FeMo$_2$Te$_4$ (space group P1); r²SCAN+rVV10; minimum iron–tellurium bond distance d$_{min}$ 2.61 angstrom; nearest-neighbour Mo–Mo distance 2.64 angstrom; minimum molybdenum–tellurium bond distance d$_{min}$ 2.68 angstrom
C$_{12}$H$_{20}$ (space group P-1); r²SCAN+SOC; spin-splitting energy ΔE (VB) 0.00 meV; VB spin-splitting coefficient α 0.00 eV Å; magnitude of the conduction-band spin splitting 0.00 meV; spin-splitting coefficient α$_{CB}$ 0.00 eV Å